Computed values

V6SbP in P4222
functional: PBEsol+DMFT at 600 K with a fixed double counting, paramagnetic
DMFT-calculated electronic gap of the paramagnet: 0.0 eV
DMFT mass renormalization: 1.30
γ per formula unit (DMFT): 22.2 mJ/(mol K²)
largest equal-time local moment along one axis in DMFT: 1.95 μ_B
largest PM-state long-lived site magnetic moment along one axis calculated with DMFT: 0.30 μ_B

full-Heusler Co₂ScGe, j: 0.3, double counting: fixed, bands: pbesol, kelvin: 600
functional: PBEsol+DMFT at 600 K with J = 0.3 eV and a fixed double counting, paramagnetic
DMFT-calculated electronic gap of the paramagnet: 0.0 eV
DMFT mass renormalization: 1.52
γ per formula unit (DMFT): 26.8 mJ/(mol K²)
largest PM-state long-lived site magnetic moment along one axis calculated with DMFT: 0.28 μ_B
largest equal-time local moment along one axis in DMFT: 1.31 μ_B

tetragonal Pt₆FeTm in P4/mmm, double counting: fixed, bands: pbesol, kelvin: 600
functional: PBEsol+DMFT at 600 K with a fixed double counting, paramagnetic
remark: 4f levels left out; 4f moments left out
DMFT-calculated electronic gap of the paramagnet: 0.0 eV
largest PM-state long-lived site magnetic moment along one axis calculated with DMFT: 3.00 μ_B
largest equal-time local moment along one axis in DMFT: 3.14 μ_B

rhombohedral Fe₆TaTi in R3̄m, double counting: fixed, bands: r2scan, kelvin: 600
functional: r2SCAN+DMFT at 600 K with a fixed double counting, paramagnetic
DMFT-calculated electronic gap of the paramagnet: 0.0 eV
largest PM-state long-lived site magnetic moment along one axis calculated with DMFT: 1.10 μ_B
largest equal-time local moment along one axis in DMFT: 2.07 μ_B

tetragonal Pd₅Ni₃ in P4/mmm, double counting: fixed, bands: r2scan, kelvin: 600
functional: r2SCAN+DMFT at 600 K with a fixed double counting, paramagnetic
DMFT-calculated electronic gap of the paramagnet: 0.0 eV
largest PM-state long-lived site magnetic moment along one axis calculated with DMFT: 0.63 μ_B
largest equal-time local moment along one axis in DMFT: 1.06 μ_B

cubic Sn₂Co₂₁B₆ in Fm3̄m, double counting: fixed, bands: pbesol, kelvin: 600
functional: PBEsol+DMFT at 600 K with a fixed double counting, paramagnetic
DMFT-calculated electronic gap of the paramagnet: 0.0 eV
DMFT mass renormalization: 1.79
γ per formula unit (DMFT): 267.6 mJ/(mol K²)
largest PM-state long-lived site magnetic moment along one axis calculated with DMFT: 0.74 μ_B
largest equal-time local moment along one axis in DMFT: 1.65 μ_B

trigonal InRh₃Sc₂ in P3̄m1
functional: PBEsol+DMFT at 600 K with a fixed double counting, paramagnetic
DMFT-calculated electronic gap of the paramagnet: 0.0 eV
DMFT mass renormalization: 1.06
γ per formula unit (DMFT): 2.9 mJ/(mol K²)
largest equal-time local moment along one axis in DMFT: 1.18 μ_B
largest PM-state long-lived site magnetic moment along one axis calculated with DMFT: 0.04 μ_B

Li2SrNiCuN2 in I-4m2, double counting: fixed, bands: pbesol, kelvin: 600
functional: PBEsol+DMFT at 600 K with a fixed double counting, paramagnetic
DMFT-calculated electronic gap of the paramagnet: 0.0 eV
DMFT mass renormalization: 1.93
γ per formula unit (DMFT): 9.5 mJ/(mol K²)
largest PM-state long-lived site magnetic moment along one axis calculated with DMFT: 0.39 μ_B
largest equal-time local moment along one axis in DMFT: 1.09 μ_B

orthorhombic Cr₃GeC in Cmcm, j: 0.57, double counting: fixed, bands: pbesol, kelvin: 600
functional: PBEsol+DMFT at 600 K with J = 0.57 eV and a fixed double counting, paramagnetic
DMFT-calculated electronic gap of the paramagnet: 0.0 eV
DMFT mass renormalization: 1.60
γ per formula unit (DMFT): 25.3 mJ/(mol K²)
largest PM-state long-lived site magnetic moment along one axis calculated with DMFT: 0.80 μ_B
largest equal-time local moment along one axis in DMFT: 2.07 μ_B

hexagonal NiLiN in P6̄m2, double counting: fixed, bands: pbesol, kelvin: 600
functional: PBEsol+DMFT at 600 K with a fixed double counting, paramagnetic
DMFT-calculated electronic gap of the paramagnet: 0.0 eV
DMFT mass renormalization: 1.42
γ per formula unit (DMFT): 6.5 mJ/(mol K²)
largest PM-state long-lived site magnetic moment along one axis calculated with DMFT: 0.20 μ_B
largest equal-time local moment along one axis in DMFT: 1.16 μ_B

hexagonal VNbN₂ in P6₃/mmc
functional: PBEsol+DMFT at 600 K with a fixed double counting, paramagnetic
DMFT-calculated electronic gap of the paramagnet: 0.0 eV
DMFT mass renormalization: 2.18
γ per formula unit (DMFT): 11.8 mJ/(mol K²)
largest equal-time local moment along one axis in DMFT: 2.01 μ_B
largest PM-state long-lived site magnetic moment along one axis calculated with DMFT: 1.08 μ_B

tetragonal VTiCa₂N₄ in P4mm, double counting: following, bands: r2scan, kelvin: 600
functional: r2SCAN+DMFT at 600 K, paramagnetic
DMFT-calculated electronic gap of the paramagnet: 0.0 eV
largest PM-state long-lived site magnetic moment along one axis calculated with DMFT: 0.77 μ_B
largest equal-time local moment along one axis in DMFT: 1.66 μ_B

orthorhombic Mn₃Te₄ in Cmmm, double counting: following, bands: pbesol, kelvin: 600
functional: PBEsol+DMFT at 600 K, paramagnetic
DMFT-calculated electronic gap of the paramagnet: 0.0 eV
largest PM-state long-lived site magnetic moment along one axis calculated with DMFT: 4.60 μ_B
largest equal-time local moment along one axis in DMFT: 4.65 μ_B

YCoIn2 in Imma
functional: r2SCAN+DMFT at 600 K with a fixed double counting, paramagnetic
DMFT-calculated electronic gap of the paramagnet: 0.0 eV
largest equal-time local moment along one axis in DMFT: 1.56 μ_B
largest PM-state long-lived site magnetic moment along one axis calculated with DMFT: 0.73 μ_B

monoclinic VSiO₃ in C2/c, double counting: following, bands: pbesol, kelvin: 600
functional: PBEsol+DMFT at 600 K, paramagnetic
DMFT-calculated electronic gap of the paramagnet: 2.8 eV
largest PM-state long-lived site magnetic moment along one axis calculated with DMFT: 2.95 μ_B
largest equal-time local moment along one axis in DMFT: 3.01 μ_B

tetragonal Al₄CoFe₃ in P4/mmm, double counting: fixed, bands: r2scan, kelvin: 600
functional: r2SCAN+DMFT at 600 K with a fixed double counting, paramagnetic
DMFT-calculated electronic gap of the paramagnet: 0.0 eV
largest PM-state long-lived site magnetic moment along one axis calculated with DMFT: 0.84 μ_B
largest equal-time local moment along one axis in DMFT: 1.78 μ_B

MnNbN in P4/nmm, double counting: following, bands: pbesol, kelvin: 600
functional: PBEsol+DMFT at 600 K, paramagnetic
DMFT-calculated electronic gap of the paramagnet: 0.0 eV
DMFT mass renormalization: 3.86
γ per formula unit (DMFT): 44.4 mJ/(mol K²)
long-lived local magnetic moment (DMFT): 1.73 μ_B
DMFT instantaneous local magnetic moment: 2.57 μ_B

cubic Ni₂Hg₂O₇ in Fd3̄m, double counting: following, bands: pbesol, kelvin: 600
functional: PBEsol+DMFT at 600 K, paramagnetic
DMFT-calculated electronic gap of the paramagnet: 0.0 eV
DMFT mass renormalization: 1.03
γ per formula unit (DMFT): 11.5 mJ/(mol K²)
largest PM-state long-lived site magnetic moment along one axis calculated with DMFT: 0.05 μ_B
largest equal-time local moment along one axis in DMFT: 1.24 μ_B

tetragonal SnCo₈ in I4/mmm, double counting: fixed, bands: r2scan, kelvin: 600
functional: r2SCAN+DMFT at 600 K with a fixed double counting, paramagnetic
DMFT-calculated electronic gap of the paramagnet: 0.0 eV
largest PM-state long-lived site magnetic moment along one axis calculated with DMFT: 0.55 μ_B
largest equal-time local moment along one axis in DMFT: 1.51 μ_B

cubic AuNi₆La₁₂ in Im3̄
functional: PBEsol+DMFT at 600 K with a fixed double counting, paramagnetic
DMFT-calculated electronic gap of the paramagnet: 0.0 eV
DMFT mass renormalization: 1.04
γ per formula unit (DMFT): 56.5 mJ/(mol K²)
largest equal-time local moment along one axis in DMFT: 1.01 μ_B
largest PM-state long-lived site magnetic moment along one axis calculated with DMFT: 0.04 μ_B

K5BaNb6O18 in P-3m1, double counting: following, bands: r2scan, kelvin: 600
functional: r2SCAN+DMFT at 600 K, paramagnetic
DMFT-calculated electronic gap of the paramagnet: 0.0 eV
DMFT mass renormalization: 1.08
γ per formula unit (DMFT): 19.0 mJ/(mol K²)
largest PM-state long-lived site magnetic moment along one axis calculated with DMFT: 0.08 μ_B
largest equal-time local moment along one axis in DMFT: 1.35 μ_B

orthorhombic MnMoC in Pmn2₁, double counting: fixed, bands: r2scan, kelvin: 600
functional: r2SCAN+DMFT at 600 K with a fixed double counting, paramagnetic
DMFT-calculated electronic gap of the paramagnet: 0.0 eV
long-lived local magnetic moment (DMFT): 1.58 μ_B
DMFT instantaneous local magnetic moment: 2.48 μ_B

tetragonal Ga₃CrTi₄ in I4/mcm, double counting: fixed, bands: pbesol, kelvin: 600
functional: PBEsol+DMFT at 600 K with a fixed double counting, paramagnetic
DMFT-calculated electronic gap of the paramagnet: 0.0 eV
DMFT mass renormalization: 1.45
γ per formula unit (DMFT): 35.0 mJ/(mol K²)
long-lived local magnetic moment (DMFT): 1.01 μ_B
DMFT instantaneous local magnetic moment: 2.43 μ_B

tetragonal PbPd₉ in P4/mmm, double counting: fixed, bands: r2scan, kelvin: 600
functional: r2SCAN+DMFT at 600 K with a fixed double counting, paramagnetic
DMFT-calculated electronic gap of the paramagnet: 0.0 eV
DMFT mass renormalization: 1.20
largest PM-state long-lived site magnetic moment along one axis calculated with DMFT: 0.10 μ_B
largest equal-time local moment along one axis in DMFT: 0.71 μ_B